[r²SCAN+rVV10] clean Mo(110), surface Mo atom (bonded to 10 Mo, and to 2 O and C of the adsorbate; 0.2 Å above the adsorbate-free surface's top heavy atom) beside the adsorbed product of the step CCTBA → CO* + C11H10Co2O5* (CCTBA dissociates at its Co-C bond), coverage 0.89 per nm² (remark: the product may have lower forms): smallest bonded Mo–Mo distance = 2.64 angstrom, d_max(Mo–Mo) = 3.25 angstrom, length of the shortest molybdenum–oxygen bond to the adsorbate = 2.24 angstrom, longest Mo–O(ads) bond length = 2.34 angstrom, Mo–C(ads) bond length = 2.33 angstrom